Computed values

Within PBE+D3(BJ), monoclinic W$_3$MoSe$_4$TeS$_3$ (Pm) is found to have a ρ of 8.475 g/cm^3, a ⟨d$_{NN}$⟩ of 2.472 angstrom, a lattice parameter a of 5.617 angstrom, a lattice constant b of 3.254 angstrom, a c of 12.72 angstrom and a conventional-cell β of 90.22 deg.
Within PBE, monoclinic CoIrPt$_4$Ni$_2$Si$_8$ (Cm) is found to have a ρ of 10.13 g/cm^3, a ⟨d$_{NN}$⟩ of 2.371 angstrom, a lattice parameter a of 10.83 angstrom, a lattice constant b of 6.986 angstrom, a c of 8.041 angstrom and a conventional-cell β of 132.2 deg.
Within PBEsol, monoclinic Sc$_4$PdPtCd$_2$Zn$_4$ (Cm) is found to have a ρ of 7.726 g/cm^3, a ⟨d$_{NN}$⟩ of 2.692 angstrom, a lattice parameter a of 8.964 angstrom, a lattice constant b of 5.346 angstrom, a c of 8.680 angstrom and a conventional-cell β of 90.12 deg.
Within LDA, triclinic Te$_2$Se (P1) is found to have a ρ of 6.642 g/cm^3, a ⟨d$_{NN}$⟩ of 2.702 angstrom, a mean Te–neighbor distance (2 nearest neighbors) of 2.791 angstrom and a mean Se–neighbor distance (2 nearest neighbors) of 2.703 angstrom.
Within PBEsol, AlIn3Sb4 (P-43m) is found to have a ρ of 5.371 g/cm^3, a ⟨d$_{NN}$⟩ of 2.738 angstrom, a lattice parameter a of 6.426 angstrom, a mean Al–neighbor distance (4 nearest neighbors) of 2.692 angstrom and a mean In–neighbor distance (4 nearest neighbors) of 2.814 angstrom.
Within PBEsol, monoclinic Ca$_3$AgAu$_2$PSb$_2$ (Pm) is found to have a ρ of 7.523 g/cm^3, a ⟨d$_{NN}$⟩ of 2.777 angstrom, a lattice parameter a of 7.258 angstrom, a lattice constant b of 4.319 angstrom, a c of 7.273 angstrom and a conventional-cell β of 119.8 deg.
orthorhombic V$_2$NbWO$_8$ (Imm2) was studied in PBEsol, where its ρ equals 6.592 g/cm^3, its ⟨d$_{NN}$⟩ equals 1.947 angstrom, its lattice parameter a equals 6.625 angstrom, its lattice constant b equals 6.662 angstrom, its c equals 5.783 angstrom and its mean V–neighbor distance (6 nearest neighbors) equals 1.975 angstrom.
trigonal Ba$_2$CaTa$_3$O$_9$ (P$\bar{3}$m1) was studied in PBEsol, where its ρ equals 8.335 g/cm^3, its ⟨d$_{NN}$⟩ equals 2.188 angstrom, its lattice parameter a equals 5.737 angstrom, its c equals 7.002 angstrom, its mean Ba–neighbor distance (12 nearest neighbors) equals 2.875 angstrom and its mean Ca–neighbor distance (12 nearest neighbors) equals 2.844 angstrom.
monoclinic Ga$_4$Al$_2$As$_5$N (Pm) was studied in PBEsol, where its ρ equals 4.938 g/cm^3, its ⟨d$_{NN}$⟩ equals 2.266 angstrom, its lattice parameter a equals 6.684 angstrom, its lattice constant b equals 3.855 angstrom, its c equals 9.417 angstrom and its conventional-cell β equals 90.63 deg.
Within PBE, MgZnO2 (Pmc21) is found to have a ρ of 4.116 g/cm^3, a ⟨d$_{NN}$⟩ of 1.988 angstrom, a lattice parameter a of 3.305 angstrom, a lattice constant b of 5.677 angstrom, a c of 5.233 angstrom and a mean Mg–neighbor distance (4 nearest neighbors) of 1.987 angstrom.
rhombohedral LiAu (lithium auride) (R$\bar{3}$m) was studied in PBE, where its ρ equals 11.13 g/cm^3, its ⟨d$_{NN}$⟩ equals 2.696 angstrom and its mean Li–neighbor distance (8 nearest neighbors) equals 2.703 angstrom.
Within LDA, SnSiGe2 (P-4m2) is found to have a ρ of 5.042 g/cm^3, a ⟨d$_{NN}$⟩ of 2.463 angstrom, a mean Si–neighbor distance (4 nearest neighbors) of 2.424 angstrom and a mean Sn–neighbor distance (4 nearest neighbors) of 2.580 angstrom.
Within PBE+D3(BJ), Al4B4N4SbAs3 (P-6m2) is found to have a ρ of 3.644 g/cm^3, a ⟨d$_{NN}$⟩ of 1.898 angstrom, a lattice parameter a of 6.616 angstrom, a c of 6.656 angstrom, a mean As–neighbor distance (3 nearest neighbors) of 1.876 angstrom and a mean Sb–neighbor distance (3 nearest neighbors) of 2.015 angstrom.
Within r2SCAN, orthorhombic ordered Sn$_{0.5}$Si$_{0.5}$O$_2$ (Fmmm) is found to have a ρ of 2.557 g/cm^3, a ⟨d$_{NN}$⟩ of 1.707 angstrom, a lattice parameter a of 5.535 angstrom, a lattice constant b of 13.24 angstrom, a c of 14.94 angstrom and a mean Sn–neighbor distance (4 nearest neighbors) of 1.902 angstrom.
Within PBEsol, monoclinic B$_6$N$_3$As$_2$P (Cm) is found to have a ρ of 4.361 g/cm^3, a ⟨d$_{NN}$⟩ of 1.692 angstrom, a lattice parameter a of 15.33 angstrom, a lattice constant b of 2.930 angstrom, a c of 4.879 angstrom and a conventional-cell β of 90.14 deg.
Within PBEsol, Sn3GeTeSe3 (Cm) is found to have a ρ of 6.140 g/cm^3, a ⟨d$_{NN}$⟩ of 2.820 angstrom, a lattice parameter a of 8.538 angstrom, a lattice constant b of 8.468 angstrom, a c of 5.935 angstrom and a conventional-cell β of 90.05 deg.